| Crystal | System | Theory | Remark | Forward activation energy from the local minimum immediately preceding the transition state [eV] | Activation energy for the back reaction from the local minimum just after the saddle point [eV] |
|---|---|---|---|---|---|
| CHCH2CH2C* → CCH2CH2C* + H* on Ir(111) | - | non-spin-polarized r²SCAN+rVV10//rev-vdW-DF2 in VASP | the same calculation in rev-vdW-DF2 missed its lab check; these minima needn't be the lowest | -0.039 | 0.644 |
| the reaction CCCHCCC* → CHCCC* + C2* on Mo(321) | - | non-spin-polarized r²SCAN+rVV10//rev-vdW-DF2 in VASP | the same calculation in rev-vdW-DF2 missed its lab check; these minima needn't be the lowest | 0.410 | 1.006 |
| the reaction cyclo[C(CH)CHCHCHCH]* → cyclo[C(C)CHCHCHCH]* + H* on Rh(211) | - | non-spin-polarized r²SCAN+rVV10//rev-vdW-DF2 | the same calculation in rev-vdW-DF2 missed its lab check; these minima needn't be the lowest | 0.207 | 0.576 |
| reaction CH3CH2CH2C* → CH3CH2CHC* + H* on θ-CuAl2(001) | - | non-spin-polarized r²SCAN+rVV10//rev-vdW-DF2 in VASP | the same calculation in rev-vdW-DF2 missed its lab check; these minima needn't be the lowest | 1.236 | 0.567 |
| reaction CH3NC(CH2)NCH3* → CH3NC(CH2)NCH2* + H* on MnP-type RhSi(011) | - | non-spin-polarized r²SCAN+rVV10//rev-vdW-DF2 | the same calculation in rev-vdW-DF2 missed its lab check; these minima needn't be the lowest | 1.017 | 0.177 |
| reaction MoO(NH3)* → MoO(NH2)* + H* on β-Mo2N(001) | - | non-spin-polarized r²SCAN+rVV10//rev-vdW-DF2 in VASP | the same calculation in rev-vdW-DF2 missed its lab check; these minima needn't be the lowest | 0.308 | 1.707 |
| reaction CH3C* → CH3* + C* on IrSi(011) | - | non-spin-polarized r²SCAN+rVV10//rev-vdW-DF2 in VASP | the same calculation in rev-vdW-DF2 missed its lab check; these minima needn't be the lowest | 1.689 | 1.160 |
| MoCl2(ads) → MoCl(ads) + Cl(ads) on Mo3Si(110) | - | non-spin-polarized r²SCAN+rVV10//rev-vdW-DF2 in VASP | the same calculation in rev-vdW-DF2 missed its lab check; these minima needn't be the lowest | 0.084 | 0.163 |
| reaction Ru(CH2CHCHCH2)* + O* → Ru(CH2CHCCH2)* + OH* on the Ru(10-15) surface | - | non-spin-polarized r²SCAN+rVV10//rev-vdW-DF2 in VASP | the same calculation in rev-vdW-DF2 missed its lab check; these minima needn't be the lowest | 1.191 | 0.754 |
| reaction Al(acac)Cl* → AlCl* + acac* on IrAl(110) | acac: acetylacetonate | non-spin-polarized r²SCAN+rVV10//rev-vdW-DF2 in VASP | the same calculation in rev-vdW-DF2 missed its lab check; these minima needn't be the lowest | 0.781 | 0.100 |
| CH2C(ads) → CH2(ads) + C(ads) on Cu(111) | - | non-spin-polarized r²SCAN+rVV10//rev-vdW-DF2 in VASP | the same calculation in rev-vdW-DF2 missed its lab check; these minima needn't be the lowest | 2.504 | 0.307 |
| the reaction CH3NH2* → CH3* + NH2* on CoAl(110) | - | non-spin-polarized r²SCAN+rVV10//rev-vdW-DF2 in VASP | the same calculation in rev-vdW-DF2 missed its lab check; these minima needn't be the lowest | 2.185 | 2.228 |